Simulation summary

Within WC, Sr2Ag (space group I4/mmm) is found to have a computed band gap of 0.00 eV.

Within HISS, tetragonal Nb-Mo-V compound NbMoV4 (space group I-4m2) is found to have a computed band gap of 0.00 eV.